Calculated properties

Cu3As (Pmmn)
functional: r2SCAN meta-GGA
electric field gradient Vzz at As: 2.33 ×10²¹ V/m²
asymmetry parameter η of the As EFG tensor: 0.75
abs(CQ) for As: 17.5 MHz
maximum arsenic nuclear quadrupole resonance (NQR) frequency: 9.55 MHz

LaHfTaO6 (P-31c)
functional: r2SCAN meta-GGA
electric field gradient Vzz at O: 0.86 ×10²¹ V/m²
asymmetry parameter η of the O EFG tensor: 0.46
abs(CQ) for O: 0.533 MHz
maximum oxygen nuclear quadrupole resonance (NQR) frequency: 0.154 MHz

monoclinic Sc6AsTe3Se2 (C2/m)
functional: r2SCAN meta-GGA
electric field gradient Vzz at As: -0.29 ×10²¹ V/m²
asymmetry parameter η of the As EFG tensor: 0.15
abs(CQ) for As: 2.21 MHz
maximum arsenic nuclear quadrupole resonance (NQR) frequency: 1.11 MHz
electric field gradient Vzz at Se: -1.95 ×10²¹ V/m²
asymmetry parameter η of the Se EFG tensor: 0.05

C6H4Cl4GaNSTe (P-1)
functional: r²SCAN+rVV10
electric field gradient Vzz at N: -4.44 ×10²¹ V/m²
asymmetry parameter η of the N EFG tensor: 0.14
abs(CQ) for N: 2.20 MHz
maximum nitrogen nuclear quadrupole resonance (NQR) frequency: 1.72 MHz
electric field gradient Vzz at Ga: -1.20 ×10²¹ V/m²
asymmetry parameter η of the Ga EFG tensor: 0.95

rhombohedral Y2Ti2Fe15 (R-3m)
functional: r2SCAN meta-GGA
electric field gradient Vzz at Y: 4.72 ×10²¹ V/m²
asymmetry parameter η of the Y EFG tensor: 0.00
electric field gradient Vzz at Ti: 4.06 ×10²¹ V/m²
asymmetry parameter η of the Ti EFG tensor: 0.00
abs(CQ) for Ti: 24.2 MHz
maximum titanium nuclear quadrupole resonance (NQR) frequency: 5.19 MHz

tetragonal BaCu4Ga2 (I4/mcm)
functional: r2SCAN meta-GGA
electric field gradient Vzz at Ba: 23.4 ×10²¹ V/m²
asymmetry parameter η of the Ba EFG tensor: 0.00
abs(CQ) for Ba: 133 MHz
maximum barium nuclear quadrupole resonance (NQR) frequency: 66.6 MHz
electric field gradient Vzz at Cu: -2.45 ×10²¹ V/m²
asymmetry parameter η of the Cu EFG tensor: 0.24

monoclinic Mg2ScNbN4 (P2/m)
functional: r2SCAN meta-GGA
electric field gradient Vzz at Sc: 0.76 ×10²¹ V/m²
asymmetry parameter η of the Sc EFG tensor: 0.15
abs(CQ) for Sc: 4.04 MHz
maximum scandium nuclear quadrupole resonance (NQR) frequency: 0.864 MHz
electric field gradient Vzz at Nb: -7.69 ×10²¹ V/m²
asymmetry parameter η of the Nb EFG tensor: 0.03

monoclinic K2UBr2Cl4 (C2/m)
functional: r²SCAN+U
electric field gradient Vzz at K: -0.57 ×10²¹ V/m²
asymmetry parameter η of the K EFG tensor: 0.76
abs(CQ) for K: 0.831 MHz
maximum potassium nuclear quadrupole resonance (NQR) frequency: 0.453 MHz
electric field gradient Vzz at Br: 7.12 ×10²¹ V/m²
asymmetry parameter η of the Br EFG tensor: 0.19

cubic SrNiSi (P2_13)
functional: r2SCAN meta-GGA
electric field gradient Vzz at Sr: -2.52 ×10²¹ V/m²
asymmetry parameter η of the Sr EFG tensor: 0.00
abs(CQ) for Sr: 18.6 MHz
maximum strontium nuclear quadrupole resonance (NQR) frequency: 3.10 MHz
electric field gradient Vzz at Ni: 0.97 ×10²¹ V/m²
asymmetry parameter η of the Ni EFG tensor: 0.00

tetragonal ZrV2Ga4 (I4/mmm)
functional: r2SCAN meta-GGA
electric field gradient Vzz at Zr: 7.02 ×10²¹ V/m²
asymmetry parameter η of the Zr EFG tensor: 0.00
abs(CQ) for Zr: 29.9 MHz
maximum zirconium nuclear quadrupole resonance (NQR) frequency: 8.96 MHz
electric field gradient Vzz at V: -4.17 ×10²¹ V/m²
asymmetry parameter η of the V EFG tensor: 0.00

rhombohedral La8AsP3Se4 (R-3m)
functional: r²SCAN+rVV10
electric field gradient Vzz at As: 1.07 ×10²¹ V/m²
asymmetry parameter η of the As EFG tensor: 0.00
abs(CQ) for As: 8.05 MHz
maximum arsenic nuclear quadrupole resonance (NQR) frequency: 4.02 MHz
electric field gradient Vzz at P: 0.45 ×10²¹ V/m²
asymmetry parameter η of the P EFG tensor: 0.05

Sc8Ga2Bi (C2/m)
functional: r2SCAN meta-GGA
electric field gradient Vzz at Ga: -3.56 ×10²¹ V/m²
asymmetry parameter η of the Ga EFG tensor: 0.94
abs(CQ) for Ga: 14.7 MHz
maximum gallium nuclear quadrupole resonance (NQR) frequency: 8.37 MHz
electric field gradient Vzz at Bi: -10.6 ×10²¹ V/m²
asymmetry parameter η of the Bi EFG tensor: 0.41

CsTm(SeO3)Cl2 (P21/c)
functional: r2SCAN meta-GGA
electric field gradient Vzz at Cs: -6.54 ×10²¹ V/m²
asymmetry parameter η of the Cs EFG tensor: 0.85
abs(CQ) for Cs: 0.543 MHz
maximum cesium nuclear quadrupole resonance (NQR) frequency: 0.107 MHz
electric field gradient Vzz at Se: -35.5 ×10²¹ V/m²
asymmetry parameter η of the Se EFG tensor: 0.15

Ba5Bi2P (Pnma)
functional: r²SCAN+rVV10
electric field gradient Vzz at Bi: 11.2 ×10²¹ V/m²
asymmetry parameter η of the Bi EFG tensor: 0.49
abs(CQ) for Bi: 114 MHz
maximum bismuth nuclear quadrupole resonance (NQR) frequency: 18.6 MHz
electric field gradient Vzz at P: 1.76 ×10²¹ V/m²
asymmetry parameter η of the P EFG tensor: 0.13

trigonal Ti8In4CN3 (P-3m1)
functional: r2SCAN meta-GGA
electric field gradient Vzz at C: 0.23 ×10²¹ V/m²
asymmetry parameter η of the C EFG tensor: 0.00

rhombohedral Na4NiCr3Se8 (R-3m)
functional: r2SCAN meta-GGA
electric field gradient Vzz at Ni: 0.96 ×10²¹ V/m²
asymmetry parameter η of the Ni EFG tensor: 0.00
abs(CQ) for Ni: 3.75 MHz
maximum nickel nuclear quadrupole resonance (NQR) frequency: 1.88 MHz
electric field gradient Vzz at Cr: 0.96 ×10²¹ V/m²
asymmetry parameter η of the Cr EFG tensor: 0.51

triclinic Li2AgMnBr6 (P1)
functional: r²SCAN+U+rVV10
electric field gradient Vzz at Ag: -3.52 ×10²¹ V/m²
asymmetry parameter η of the Ag EFG tensor: 0.16
electric field gradient Vzz at Mn: -1.47 ×10²¹ V/m²
asymmetry parameter η of the Mn EFG tensor: 0.29
abs(CQ) for Mn: 11.7 MHz
maximum manganese nuclear quadrupole resonance (NQR) frequency: 3.46 MHz

tetragonal HfPd7Sb2 (I4/mmm)
functional: r2SCAN meta-GGA
electric field gradient Vzz at Hf: -2.82 ×10²¹ V/m²
asymmetry parameter η of the Hf EFG tensor: 0.00
abs(CQ) for Hf: 230 MHz
maximum hafnium nuclear quadrupole resonance (NQR) frequency: 49.3 MHz
electric field gradient Vzz at Sb: -6.05 ×10²¹ V/m²
asymmetry parameter η of the Sb EFG tensor: 0.00

monoclinic C6H20I4N2O2Pb (P2_1/c)
functional: r²SCAN+rVV10
electric field gradient Vzz at N: -1.58 ×10²¹ V/m²
asymmetry parameter η of the N EFG tensor: 0.98
abs(CQ) for N: 0.782 MHz
maximum nitrogen nuclear quadrupole resonance (NQR) frequency: 0.778 MHz
electric field gradient Vzz at Pb: -18.1 ×10²¹ V/m²
asymmetry parameter η of the Pb EFG tensor: 0.13

monoclinic MnZrTe4 (P2/m)
functional: r²SCAN+rVV10
electric field gradient Vzz at Mn: 1.83 ×10²¹ V/m²
asymmetry parameter η of the Mn EFG tensor: 0.19
abs(CQ) for Mn: 14.6 MHz
maximum manganese nuclear quadrupole resonance (NQR) frequency: 4.35 MHz
electric field gradient Vzz at Zr: -3.06 ×10²¹ V/m²
asymmetry parameter η of the Zr EFG tensor: 0.91

orthorhombic Ni(NO3)3 (Ima2)
functional: r²SCAN+U
electric field gradient Vzz at Ni: -0.38 ×10²¹ V/m²
asymmetry parameter η of the Ni EFG tensor: 0.66
abs(CQ) for Ni: 1.49 MHz
maximum nickel nuclear quadrupole resonance (NQR) frequency: 0.799 MHz

monoclinic Cs2K2PuO6 (C2/m)
functional: r2SCAN meta-GGA
electric field gradient Vzz at Cs: -11.6 ×10²¹ V/m²
asymmetry parameter η of the Cs EFG tensor: 0.72
abs(CQ) for Cs: 0.960 MHz
maximum cesium nuclear quadrupole resonance (NQR) frequency: 0.194 MHz
electric field gradient Vzz at K: 3.31 ×10²¹ V/m²
asymmetry parameter η of the K EFG tensor: 0.22

monoclinic CsRb2PaS4 (C2/m)
functional: r²SCAN+rVV10
electric field gradient Vzz at Cs: -19.4 ×10²¹ V/m²
asymmetry parameter η of the Cs EFG tensor: 0.27
abs(CQ) for Cs: 1.61 MHz
maximum cesium nuclear quadrupole resonance (NQR) frequency: 0.342 MHz
electric field gradient Vzz at Rb: -2.80 ×10²¹ V/m²
asymmetry parameter η of the Rb EFG tensor: 0.51

cubic EuNiH3 (Pm-3m)
functional: r2SCAN meta-GGA
electric field gradient Vzz at Eu: 0.00 ×10²¹ V/m²
electric field gradient Vzz at Ni: 0.00 ×10²¹ V/m²
electric field gradient Vzz at H: 0.21 ×10²¹ V/m²
asymmetry parameter η of the H EFG tensor: 0.00
abs(CQ) for H: 0.015 MHz
maximum hydrogen nuclear quadrupole resonance (NQR) frequency: 0.011 MHz